According to PBEsol at r²SCAN's lattice, B on Si's site next to interstitial F in diamond cubic Si (space group Fd-3m) (charge 0, C1 but nearly Cs symmetry) has a mean distance from F to 2 Si neighbours (for the defect's F, 64-site cell, one k-point) of 1.776 Å and a mean distance from B to 2 Si neighbours (for the defect's B, 64-site cell, one k-point) of 2.039 Å.